Computed values

1. Hf4B3C [Pm-3m, #221]: MACE-MPA-0 (machine-learned potential) ΔH_mix relative to HfC (Fm-3m) and HfB (Fm-3m) 39.74 meV/atom